First-principles data

compound  symmetry  system  method  distance between the slab's top and bottom atomic planes, not counting H [Å]  shortest distance between non-H atoms [Å]
zincblende SiGe  -  (110) facet, 3.9 Å film with H-terminated surfaces  r²SCAN  1.917  2.378
diamond cubic silicon  -  (111) facet, 9.4 Å film with H-terminated surfaces  GGA-PBEsol  7.008  2.347
hexagonal-diamond Ge  P63/mmc  (10-10) surface, 10.4 Å film, hydrogen-capped  GGA-PBEsol  7.988  2.445